We ran harmonic transition-state theory on r2SCAN+rVV10//rev-vdW-DF2 on the elementary step HCOOH* → HCOO* + H* on CO-covered Ru(0001) with 5.9 preadsorbed CO per nm² (periodic surface cell of 1.02 square nanometres) (remark: the same calculation in rev-vdW-DF2 missed its lab check on clean surfaces' barriers) and found that its log10 of the forward rate constant in s⁻¹ (200 °C) is 10.6, its log10 of the forward rate constant in s⁻¹ (300 °C) is 11.1, its log10 of the forward rate constant in s⁻¹ (400 °C) is 11.5 and its log10 of the backward rate constant in s⁻¹ (300 °C, per site at unit coverages) is 1.4. When the Si_Ge–F_i pair in diamond-cubic Ge (at the measured lattice, charge -1, C3v symmetry, local vibrational mode: the 2nd highest of 2, 2-fold degenerate) is calculated with RPBE (remark: the cell may be too small; may depend on the cell's size and k-points), the harmonic wavenumber is 405 cm-1. We ran r2SCAN meta-GGA on an H atom (neighbours Zn at 1.54 Å (which has 2 O), Zn at 1.79 Å (4 O); nearest O at 2.26 and 2.61 Å) at an O vacancy holding one H (charge +1; as H on metal; the missing O was bonded to 1 Ga and 3 Zn; nearest metals Zn at 2.0 Å, Zn at 2.0 Å, Ga at 2.1 Å, Zn at 2.1 Å and Ga at 3.2 Å) in amorphous ternary oxide containing gallium and zinc in a mole ratio of 1 to 1 (remark: such values missed their lab check, which had only other elements; a learned potential made the glass) and found that its quadrupole coupling C_Q of ²H is 0.098 MHz and its field-gradient asymmetry η is 0.04. When one Ar atom on free-standing monolayer 1H-MoSe2 with one Se vacancy in the upper face (at the transition state for passing through) is calculated with r2SCAN+rVV10 (remark: bonds of the sheet break open; new bonds form within the sheet), the height above the sheet's mid-plane is -1.18 Å, the lateral distance from the defect's centre is 1.35 Å, the Bader charge of Ar is -0.07 e, the shortest distance from the guest Ar to the sheet's Mo is 2.47 Å, the widening of the opening (mean in-plane move of the nearest atoms away from the guest) is 1.56 Å and the largest displacement of an atom of the sheet is 1.59 Å.